Formula  Symmetry  Case  Method  Remark  Result
Y3Al5O12 garnet  -  aluminum-site rhodium, site 16a, first coordination shell 6 × O, average site–O distance 1.92 Å  DFT (r2SCAN)  -  shortest Rh–O separation, defect charge +3 1.94 Å; Rh displacement from the ideal lattice site, charge state +3 0.00 Å; shortest Rh–O separation, defect charge +2 1.96 Å; Rh displacement from the ideal lattice site, charge state +2 0.00 Å; shortest Rh–O separation, defect charge +1 1.98 Å; Rh displacement from the ideal lattice site, charge state +1 0.00 Å
Pb2ZrTiO6  R3m  titanium-site rhodium  DFT (r2SCAN)  -  shortest Rh–O separation, defect charge +2 1.91 Å; Rh displacement from the ideal lattice site, charge state +2 0.11 Å; shortest Rh–O separation, defect charge +1 1.86 Å; Rh displacement from the ideal lattice site, charge state +1 0.12 Å; shortest Rh–O separation, defect charge 0 1.97 Å; Rh displacement from the ideal lattice site, charge state 0 0.11 Å
HfZrO4  Cmmm  zirconium-site rhodium  DD-RSH-CAM  this charge state isn't settled  shortest Rh–O separation, defect charge +3 1.91 Å; Rh displacement from the ideal lattice site, charge state +3 0.08 Å; shortest Rh–O separation, defect charge +1 1.91 Å; Rh displacement from the ideal lattice site, charge state +1 0.00 Å; shortest Rh–O separation, defect charge 0 1.98 Å; Rh displacement from the ideal lattice site, charge state 0 0.00 Å